ordered Hg0.5Zn0.5S (Cm), (0 1 0) face, 7.9-Å-thick slab; HSE06; ionisation energy 6.44 eV